DFT results

We ran GFN1-xTB (tight binding) on rhombohedral graphite (C) [#166] (R-3m (form 1) before relaxation) and found that its isotropic shear modulus μ (Hill approximation) is 110.5 GPa, its Young's modulus E in the Hill approximation is 275.3 GPa, its energy relative to the P63/mmc phase is 0.37 meV/atom and its VRH Poisson's ratio is 0.246. Experimentally, C (diamond, Fd-3m) has a shear modulus of 520 GPa, a Young's modulus of 1000 GPa (type IIa) and a Poisson's ratio of 0.07 (indenter).

When Cs2PdC2 [#164] is calculated with PET-OMAD-S (machine-learned potential), the isotropic shear modulus μ (Hill approximation) is 11.68 GPa, the Young's modulus E in the Hill approximation is 31.23 GPa, the elastic modulus C11 is 31.58 GPa, the elastic modulus C12 is 18.28 GPa, the elastic modulus C13 is 10.65 GPa and the elastic modulus C33 is 217.4 GPa.